Computed values

Crystal  System  Functional  d_min(Cl_molecule–W_surface) [Å]  d_min(Si_molecule–W_surface) [Å]  Elevation of the precursor's Si above the highest non-hydrogen atom of the undisturbed layer [Å]  net charge of the adsorbed molecule by Bader charge analysis [e]
bare W(110)  Si2Cl6 adsorbed on a full inhibitor layer of aniline (bound by aniline → C6H6N* + ½ H2; 2.0 per nm²), 1.48 nm² cell  r²SCAN+rVV10  2.49  2.52  0.0  -1.36